According to HSE06 on r²SCAN geometries, an O atom (bonded to 2 In and 1 Ga; 3.62 Å from the defect) at interstitial H (charge -1; as a hydroxyl; nearest metals Zn at 2.4 Å, In at 2.7 Å, In at 2.8 Å, Zn at 2.9 Å and In at 2.9 Å) in InGaZnO<sub>4</sub> (amorphous, low density, 4.75 g/cm³) (remark: such values missed their lab check; a learned potential made the glass; metals trap two of the electrons, and in HSE06 such forms are almost never as stable as charge +1; includes a lasting rearrangement of the glass) has a ¹⁷O C_Q of 5.04 MHz.